First-principles data

MoTe2 (P-6m2), Sb at the Te position, Wyck. 2h, x/a = 1/3, y/b = 2/3, z/c = 0.08
functional: r2SCAN+rVV10 with HSE06 band edges
remark: further charges may be stable
number of unpaired electrons in the 0 charge state: 1
number of unpaired electrons in the -1 charge state: 0.00

fergusonite YNbO4, N at the O position, frac. coords [0.25, 0.47, 0.2], Wyckoff symbol 8f
functional: r2SCAN with HSE06 band edges
number of unpaired electrons in the +3 charge state: 0.00
number of unpaired electrons in the +2 charge state: 1
number of unpaired electrons in the +1 charge state: 0.00
number of unpaired electrons in the -1 charge state: 0.00

HgZnS2 (Pmn21), interstitial S
functional: r2SCAN with HSE06 band edges
number of unpaired electrons in the +2 charge state: 0.00
number of unpaired electrons in the +1 charge state: 1
number of unpaired electrons in the 0 charge state: 0.00

SrY2Si3O10 (P-1), Li at the Sr position
functional: r2SCAN with HSE06 band edges
remark: further charges may be stable
number of unpaired electrons in the 0 charge state: 1
number of unpaired electrons in the -1 charge state: 0.00

Ca2HfZrO6 (P21/c), Ca antisite on the Zr site
functional: r2SCAN with HSE06 band edges
remark: further charges may be stable
number of unpaired electrons in the 0 charge state: 0.00
number of unpaired electrons in the -1 charge state: 1
number of unpaired electrons in the -2 charge state: 0.00

powellite (CaMoO4), Mo self-interstitial
functional: r2SCAN with HSE06 band edges
remark: further charges may be stable
number of unpaired electrons in the +4 charge state: 0.00
number of unpaired electrons in the +3 charge state: 1
number of unpaired electrons in the +1 charge state: 1
number of unpaired electrons in the 0 charge state: 0.00

orthorhombic perovskite YGaO3, F at the O position, 8d site (0.2, 0.55, 0.7)
functional: r2SCAN with HSE06 band edges
number of unpaired electrons in the +1 charge state: 0.00
number of unpaired electrons in the 0 charge state: 1
number of unpaired electrons in the -1 charge state: 0.00

Y3ScO6 (Cmc21), Mg at the Y position, Wyckoff 8b, (x, y, z) = (0.2, 0.39, 0.05)
functional: r2SCAN with HSE06 band edges
number of unpaired electrons in the +1 charge state: 0.00
number of unpaired electrons in the 0 charge state: 1
number of unpaired electrons in the -1 charge state: 0.00